* bixbyite In2O3 (Ia-3), hafnium–vacancy complex (Hf_In–V_In), lowest-energy configuration for each charge state: DD-r2SCAN (remark: not checked against measurements) lowest principal value of the elastic dipole (positive if it expands the crystal) (charge -2, Fermi level at the valence band top) 3.0 eV, middle principal value of the elastic dipole (positive if it expands the crystal) (charge -2, Fermi level at the valence band top) 4.5 eV, highest principal value of the elastic dipole (positive if it expands the crystal) (charge -2, Fermi level at the valence band top) 9.9 eV
* otherwise H-covered Ge(110), reaction GeH3* + H* → GeH2* + H2(g) (elimination from an adsorbed fragment; the group's H leaves with the other site's H) at two bonded surface atoms (Ge-GeH3 and Ge-H), 1.36 nm² cell: transition-state theory on HSE06-D3(BJ)//r2SCAN+rVV10 (remark: not checked against measurements) log10 of the rate constant of crossing the barrier in s⁻¹ (300 °C) -3.6, log10 of the rate constant of crossing the barrier in s⁻¹ (400 °C) -1.1, log10 of the rate constant of crossing the barrier in s⁻¹ (500 °C) 0.8
* bare (10-10) face of beta-Si3N4, surface N atom (bonded to 2 Si, and to Zn of the adsorbate; level with the adsorbate-free surface's top heavy atom; one of 2 alike) beside reacted ZnEt2 (split into C2H5Zn (on N) and C2H5 (on Si)), areal coverage of 0.76 per square nanometer: HSE06 ΔSCF on r2SCAN+rVV10 geometries (remark: its lab check passed, but had no case like this; other products may be lower) core-level N 1s binding energy (from the vacuum level of the adsorbate-free surface, calibrated to one measured line) 401.93 eV, core-level N 1s binding-energy shift (relative to the substrate's own line) -1.66 eV
* gaseous MoO2(NH2NH)(acac), acac: acetylacetonate: ωB97X-D3(BJ) dipole moment 6.95 D
* α-Al2O3 (R-3c), nickel replacing aluminum, charge 0, spin 1/2, about C1 symmetry, nucleus: O with 3 Al at 1.84 to 1.94 Å and 1 Ni at 1.94 Å, 1.94 Å from the atom with the most spin: DD-PBE0 on HSE06 geometries (remark: the sign means little, as η is near 1) quadrupole coupling eQVzz/h of ¹⁷O -3.22 MHz
* Co(0001) clean surface, reaction W(CO)5* → W(CO)4* + CO* (further dissociation; following W(CO)6 → W(CO)5* + CO*; the grafted W is bonded to three Co of the surface), periodic surface cell, 0.84 nm²: rev-vdW-DF2//r2SCAN+rVV10 (remark: not checked against measurements; the saddle may be that of another motion) activation barrier (from the start of the path) 0.45 eV, reverse barrier 0.01 eV
* TaSi2 (P6_222), vacancy-mediated migration of calcium, substitutional on the Si site, paired with V_Si: DFT (r2SCAN) (remark: not checked against measurements) solute-vacancy binding energy (positive if they attract) 1.47 eV
* an SnS-type monolayer of SiGeTe2 (Si and Te above, Ge and Te below), relaxed from a polar start: DFT (LDA) (remark: not checked against measurements; another form is lower than the polar one) valence band maximum relative to the vacuum above -4.029 eV, conduction band minimum relative to the vacuum above -3.660 eV
* gaseous AlCl3(NHMe2), name: trichloro(dimethylamine)aluminium: binary-encounter-Bethe (BEB) theory on G0W0 levels//ωB97X-D3(BJ) (remark: not checked against measurements) electron energy at the peak of the ionization cross section 70 eV
* CO on p(2×2)-O/Pt(111), 0.25 ML O in fcc hollows, coverage 0.94 per nm², reacted: CO2 (with O from the surface, unbound): rev-vdW-DF2 (remark: not checked against measurements; other products may be lower) reactive adsorption energy from the gas (negative if exothermic) -2.16 eV
* cubic GaP, magnesium–silicon complex (Mg_Ga–Si_Ga), charge 0, Cs symmetry, local vibrational mode: the highest of 4 found about its light atoms, mainly a stretch of P-Si: DFT (r2SCAN) harmonic wavenumber 477 cm-1, harmonic wavenumber (64-site cell, one k-point) 479 cm-1, harmonic wavenumber (³⁰Si in place of ²⁸Si at the defect's Si) 468 cm-1
* SiHI3 adsorbed on Co/Si-terminated CoSi2(110): r2SCAN+rVV10//rev-vdW-DF2 (remark: the same calculation in rev-vdW-DF2 missed its lab check on binding energies; some starts fell apart, so it may be short-lived) harmonic free energy of adsorption at 10 Pa (200 °C) 0.15 eV, harmonic free energy of adsorption at 10 Pa (300 °C) 0.42 eV, harmonic free energy of adsorption at 10 Pa (400 °C) 0.69 eV
* polar orthorhombic (Pca21) HfO2 with Al on 6.25% of the cation sites and Nb on 6.25% of the cation sites, (001) film at 0% biaxial strain, one quasi-random Hf28Al2Nb2O64 cell, lowest unconstrained path found for polarization reversal in 32 formula units: r2SCAN+rVV10 volume per cation site (at the transition state) 32.89 Å³, theoretical band gap (at the transition state) 3.68 eV
* gaseous POCl2, name: dichlorooxophosphorus: binary-encounter-Bethe (BEB) theory on G0W0 levels//ωB97X-D3(BJ) (remark: not checked against measurements) electron energy at the peak of the ionization cross section 76 eV
* non-polar orthorhombic (Pbcn) ZrO2 with Sc on 12.5% of the cation sites and W on 6.25% of the cation sites, stress-free, one quasi-random Zr26Sc4W2O64 cell: HSE06 on r2SCAN+rVV10 geometries (remark: not checked against measurements) energy relative to the polar Pca21 phase 3.7 meV per formula unit
* amorphous InZnO_x (In/Zn = 1/5), Zn atom (neighbours O at 1.93, 1.93 and 2.08 Å; nearest metal Zn at 2.47 Å; 2.16 Å from the defect) with the most spin in its sphere at an O vacancy holding one H (charge 0; as H on metal; the missing O was bonded to 1 In and 3 Zn; nearest metals Zn at 1.7 Å, Zn at 2.0 Å, Zn at 2.2 Å, In at 2.7 Å and Zn at 3.2 Å): HSE06 on r2SCAN geometries (remark: not checked against measurements; a learned potential made the glass; the isotropic part lacks core polarization) isotropic ⁶⁷Zn hyperfine coupling 334 MHz, principal ⁶⁷Zn hyperfine value (smallest in size) 320 MHz, principal ⁶⁷Zn hyperfine value (middle in size) 321 MHz, principal ⁶⁷Zn hyperfine value (largest in size) 360 MHz
* InGaZnO4, recoil event initiated on the oxygen sublattice, layered, Ga/Zn ordered, cell edges b < a < c, bound to 1 Ga and 3 In, 182 atoms in the cell, 0 K, PKA direction some 3° off [-100] (28° from the nearest bond direction), aimed 1.1 Å wide of the In atom 2.0 Å ahead, one 22.6 eV recoil trajectory: HSE06 on r2SCAN geometries (remark: not checked against measurements; may be off, as a trajectory didn't conserve energy well; may depend on the k-points and the cell's size) potential energy over the perfect crystal's (at the trajectory's highest frame) 16.22 eV
* the gas-phase abstraction Al(CH3CH(CH3)O)(CH3)2 + CF3 → Al(CH3CH(CH3)O)(CH2)(CH3) + CHF3: transition-state theory with Eckart tunneling on ωB97M-V//ωB97X-D3(BJ) log10 of the rate constant in cm³ molecule⁻¹ s⁻¹ (100 °C, high-pressure limit) -18.8, log10 of the rate constant in cm³ molecule⁻¹ s⁻¹ (200 °C, high-pressure limit) -18.2, log10 of the rate constant in cm³ molecule⁻¹ s⁻¹ (300 °C, high-pressure limit) -17.7, log10 of the rate constant in cm³ molecule⁻¹ s⁻¹ (400 °C, high-pressure limit) -17.3
* Gd-doped polar orthorhombic Hf0.25Zr0.75O2 (Pca2₁) with Gd on 6.25% of cation sites and charge-compensating vacancies on 1.56% of O sites, cell relaxed to zero stress, single Zr23Hf7Gd2O63 SQS, all units switched together through Pbcm, oxygen penetrating the cation planes: r2SCAN+rVV10 (remark: not checked against measurements) switching barrier 135.0 meV per formula unit, energy of the reversed state relative to the start, with the dopants left in place 3.5 meV per formula unit, spontaneous polarization (half the charge switched along c) 65.8 μC/cm²
* Si(110) with a monolayer of F (one on each outermost Si atom), etch step (*Si)(*SiF)2SiF + F2(g) → (*Si)(*SiF)SiF2 + *SiF2 (F2 breaking the Si-Si chain bond), supercell cross-section 1.25 nm²: HSE06-D3(BJ)//r2SCAN+rVV10 (remark: not checked against measurements; the molecule's second half may instead land elsewhere or escape) reaction energy (from the separated reactants to the product) -6.66 eV
* interstitial O in a stack of monoclinic HfO2(010) between Mo(110) electrodes, 3.5 Å from the electrode's outer plane at interface 1, in the monoclinic HfO2, 9.4×10¹³ per cm²: LAK (remark: one site in one model; the defect moves or rebonds away from this site) number of Bader electrons that the electrode gains from the defect -0.98, Bader charge of the O atom -1.37 e
* H at an O vacancy site in amorphous In Nb oxide with In and Nb in the atomic ratio 5:1, E_F at the CBM, chemical potentials referenced to ½O2 and ½H2: HISS (remark: a learned potential made the glass; not checked against measurements; single trapped electrons weren't searched, and may be lower in hybrids; some of its traps are shallow in r2SCAN, and may ionise in a larger cell) standard deviation over sites of the formation energy (charge -1) 0.45 eV
* bare wurtzite ZnO(10-10), surface O atom (bonded to Zn, and to Si of the adsorbate; 1.3 Å above the adsorbate-free surface's top heavy atom) beside the adsorbed product of the step SiH3* → SiH2* + H* (earlier: SiH3(NiPr2) dissociates at its bond to NiPr2), coverage 0.75 per nm²: r2SCAN ΔSCF on r2SCAN+rVV10 geometries (remark: its lab check passed, but had no case like this; the product may have lower forms) core-level O 1s binding energy (from the vacuum level of the adsorbate-free surface, calibrated to one measured line) 535.38 eV, core-level O 1s binding-energy shift (relative to the substrate's own line) -0.09 eV, initial-state part of the O 1s shift (relative to the substrate's own line) -0.90 eV, final-state (screening) part of the O 1s shift (relative to the substrate's own line) 0.81 eV
* zinc-blende AlSb, palladium replacing aluminum: hybrid DFT (HSE06) highest stable charge 1 e
* dissociation of adsorbed Ni(PF3)2 into adsorbed Ni(PF3) and PF3 on the Al-terminated NiAl(100) surface: harmonic transition-state theory on RPBE//rev-vdW-DF2 (remark: the barrier may be far too high, as the top wasn't joined to the reactant; no saddle, as the path falls straight to the products) log10 of the forward rate constant in s⁻¹ (200 °C) 7.3, log10 of the forward rate constant in s⁻¹ (300 °C) 8.3, log10 of the forward rate constant in s⁻¹ (400 °C) 9.0, log10 of the backward rate constant in s⁻¹ (300 °C, per site at unit coverages) -1.6
* 4H-SiC, titanium–fluorine complex (Ti_Si–F_i), 4H polytype, charge 0, spin 1/2, on the quasi-cubic site of Si, about Cs symmetry, nucleus: C with 4 Si at 1.86 to 1.89 Å, 3.89 Å from the atom with the most spin, mean of 2 alike: DD-PBE0 on HSE06 geometries (remark: this charge is never the stable one) isotropic ¹³C hyperfine coupling a 13.4 MHz, axial ¹³C hyperfine coupling b (A∥ = a + 2b) 0.96 MHz, net spin on the atom (in its Voronoi cell) 0.010 electrons
* dissociation of adsorbed CHNH2 into adsorbed NH2 and CH on the Al-terminated (110) surface of D0₂₃ ZrAl3: RPBE//rev-vdW-DF2 (remark: not checked against measurements) reaction energy (each species adsorbed separately) -1.66 eV
* the first transition state in the aqueous cleavage of the Si-O bond of Si(OSiH3)3-OH (a cluster model of SiO2) by water (helped by F⁻), 3 further explicit waters, etchant at 1 mol/L, associative path; at this point: Si-O forms and 2 H transfers: B3LYP-D4/C-PCM Si-O distance (bond to the leaving group) 1.677 Å, magnitude of the imaginary frequency 630 cm-1, Si-O distance (forming bond) 1.850 Å, angle between the forming bond and the bond to the leaving group 91 degrees
* the aqueous equilibrium [Ta(C2O4)2(OH)2(H2O)]⁻ + C2H2O4 ⇌ [Ta(C2O4)3(H2O)2]⁻ + H2O, ligand, in any protonation state: oxalate: ωB97M-V/C-PCM//B3LYP-D4 with no outer waters (remark: not checked against measurements, and ωB97M-V/SMD's mean absolute error on binding constants is 9.3 log units) log10 of the equilibrium constant at 25 °C -1.6
* α-cristobalite SiO2(101) surface with 4.9 single silanol groups/nm², reaction O-H* + SiI4 → O-SiI3* + HI (first ligand exchange), slab area 1.63 nm² per cell: transition-state theory on rev-vdW-DF2//r2SCAN+rVV10 (remark: r2SCAN+rVV10 missed its lab check on barriers) log10 of the rate constant of crossing the barrier in s⁻¹ (from the adsorbed state, 300 °C) 2.9, log10 of the rate constant of crossing the barrier in s⁻¹ (from the adsorbed state, 400 °C) 4.3
* wurtzite AlN, oxygen–titanium complex (O_N–Ti_Al), C1 geometry, q = -1: DFT (r2SCAN) mean distance from O to 2 Al neighbours (for the defect's O) 1.824 Å, net spin moment 3 μB
* substitutional P at the Si site near the interface between SiO2 and the polar faces of 4H-SiC, 2.3 Å into the amorphous SiO2 from interface 2, the C face, (000-1), of 4H-SiC against SiO2, at a site bonded to 1 C + 3 O: hybrid DFT (HSE06) (remark: one site in one model; a metastable level; this method missed its lab check) transition level above valence band of 4H-SiC (0/-1) 2.23 eV, transition level below conduction band of 4H-SiC (0/-1) 0.90 eV, transition level above valence band of amorphous SiO2 (0/-1) 4.49 eV, transition level below conduction band of amorphous SiO2 (0/-1) 2.98 eV